Calculated properties

At the DFT (r2SCAN) level, columbium [No. 229] (in shear on (112) along [-1-11], other stresses relaxed) (remark: the structure may change to another form before the highest stress) shows a smallest niobium–niobium separation at maximum stress between atoms that were neighbours at zero strain of 2.72 Å and a d_max(Nb–Nb) at peak stress over the neighbour pairs of the undeformed lattice of 3.62 Å.